Task: estimate the MACE-MPA-0+D3(BJ) (machine-learned potential) result for a neutral aluminum antisite on the gallium site (Al(Ga)) (site 1 of 2) in ordered Ga₀.₇₅Al₀.₂₅N (space group I4̄2m) (32-atom cell, μ_i = μ_i(pure element)).
Answer: ΔE_f -1.83 eV

Task: estimate the r2SCAN+D3(BJ)-ATM result for a neutral Ta-on-Sn antisite in TaSn2 (space group P3112) (27-atom cell, Ta-rich) (remark: doubtful: it includes the strain energy of another functional's geometry).
Answer: ΔE_f 0.61 eV

Task: estimate the r2SCAN+D3(BJ)-ATM result for a neutral S vacancy (site 6 of 8) in BeCdZn2S4 (space group Cm) (32-atom cell, from the pure elements) (remark: doubtful: it includes the strain energy of another functional's geometry).
Answer: ΔE_f 3.63 eV

Q: What does r2SCAN+D3(BJ) give for a neutral hydrogen interstitial defect (Hᵢ) in CdSrSbBr (space group R3̄m) (32-atom cell, μ_i = μ_i(pure element))?
A: The ΔE_f is 1.25 eV.

Task: estimate the PBEsol result for a neutral oxygen self-interstitial (Oᵢ) in InAgGeO₄ (space group I4̄) (28-atom cell, μ_i = μ_i(pure element)).
Answer: ΔE_f 0.85 eV

Task: estimate the HSE06 result for a neutral O interstitial in Na2AgSbCl6 (space group R3) (40-atom cell, from the pure elements) (remark: doubtful: it includes the strain energy of another functional's geometry).
Answer: ΔE_f 0.94 eV

Q: What does r2SCAN+D3(BJ)-ATM give for a neutral arsenic monovacancy (V(As)) (3-fold site) in Al₂MgBa₂As₄ (space group C2/m) (36-atom cell, μ_i = μ_i(pure element))?
A: The ΔE_f is 3.56 eV.

Q: What does r2SCAN give for a neutral tin monovacancy (V(Sn)) in SnAlAu₂Ba (space group P4/nmm) (30-atom cell, μ_i = μ_i(pure element))?
A: The ΔE_f is 0.68 eV.

Task: estimate the BEEF-vdW result for a neutral oxygen monovacancy (V(O)) (site 1 of 2) in Cr₂PbK₂O₈ (space group R3̄m) (26-atom cell, μ_i = μ_i(pure element)) (remark: doubtful: it includes the strain energy of another functional's geometry).
Answer: ΔE_f 3.94 eV

Q: What does r2SCAN-L give for a neutral selenium monovacancy (V(Se)) in a sheet of MgCaP₂Se₆ (30-atom cell, μ_i = μ_i(pure element)) (remark: doubtful: it includes the strain energy of another functional's geometry)?
A: The ΔE_f is 1.13 eV.

Q: What does r2SCAN give for a neutral Ba vacancy (14-fold site) in Ba5Sb3 (space group P63/mcm) (32-atom cell, Sb-rich)?
A: The ΔE_f is -1.08 eV.

Q: What does HSE06 give for a neutral yttrium monovacancy (V(Y)) in AlCuPdY₃Mg₃ (space group P3) (27-atom cell, μ_i = μ_i(pure element)) (remark: doubtful: it includes the strain energy of another functional's geometry)?
A: The ΔE_f is 2.76 eV.